DFT results

* ZnN6 (zinc nitride) (C2), -1.6% equibiaxial strain in (001): PBEsol E_strain 1.034 meV per atom, mean in-plane stress (negative in compression) -0.732 GPa
* KAgO2 (C2/c), +1% biaxial strain in the (001) plane: r2SCAN+D4 E_strain 0.644 meV per atom, mean in-plane stress (negative in compression) 0.526 GPa
* K4SiGeP4 (I222), -2% uniaxial strain along [001]: r2SCAN E_strain 1.591 meV per atom, longitudinal stress in uniaxial tension (+) or compression (−) -0.938 GPa
* YSc2AlN4 (yttrium scandium aluminum nitride) (Cmmm), +3.6% equibiaxial strain in (010): PBEsol E_strain 28.07 meV per atom, mean in-plane stress (negative in compression) 10.12 GPa
* 3R-MoSe2, uniaxial strain ∥ [1-100]: +1.5%: r2SCAN+D3(BJ) E_strain 2.382 meV per atom, longitudinal stress in uniaxial tension (+) or compression (−) 2.470 GPa
* V2Cr3 intermetallic (I4/mmm), biaxially strained by +1% in the (110) plane, cell otherwise fixed: MACE-MPA-0 (machine-learned potential) E_strain 4.134 meV per atom, mean in-plane stress (negative in compression) 5.259 GPa
* corundum V2O3 (R-3c), -1% biaxial strain in the (10-10) plane: r2SCAN (remark: doubtful) E_strain -0.148 meV per atom, mean in-plane stress (negative in compression) -0.926 GPa
* KRb3Ag4Se4 (potassium rubidium silver selenide) (I4mm), strained +1.8% in shear between [001] and [110]: r2SCAN E_strain 0.274 meV per atom, shear stress component 0.175 GPa
* Ba5Te3SSe (Cm), +1.8% shear strain between [001] and [010]: PET-OMAD-S (machine-learned potential) E_strain 1.023 meV per atom, shear stress component 0.481 GPa
* Au2S (gold sulfide) (Pn-3m), uniaxial strain ∥ [111]: +0.8%: PBEsol E_strain 0.055 meV per atom, longitudinal stress in uniaxial tension (+) or compression (−) 0.086 GPa
* D022 VAl3 (I4/mmm), +1.6% strain along the [100] axis, no transverse cell relaxation: MACE-MPA-0 (machine-learned potential) E_strain 1.960 meV per atom, longitudinal stress in uniaxial tension (+) or compression (−) 2.735 GPa
* Be4Si3CN8 (C2), -3.6% strain along the [001] axis, no transverse cell relaxation: PBEsol E_strain 18.58 meV per atom, longitudinal stress in uniaxial tension (+) or compression (−) -21.22 GPa
* Ba2IrCu intermetallic (R3m), biaxially strained by +1.5% in the (0001) plane, cell otherwise fixed: PET-OMAD-S (machine-learned potential) E_strain 4.064 meV per atom, mean in-plane stress (negative in compression) 1.210 GPa
* Mg3ZnO4 (P-6m2), +3% uniaxial strain along [11-20], other dimensions held: rigid-ion Morse (force field) E_strain 5.301 meV per atom, longitudinal stress in uniaxial tension (+) or compression (−) 4.939 GPa
* CsVOBrCl3 (P1), +1% equibiaxial strain in (100): r2SCAN E_strain 0.224 meV per atom, mean in-plane stress (negative in compression) 0.125 GPa
* Sr2GeO4 (Ama2), biaxially strained by -3% in the (010) plane, cell otherwise fixed: r2SCAN E_strain 18.58 meV per atom, mean in-plane stress (negative in compression) -6.923 GPa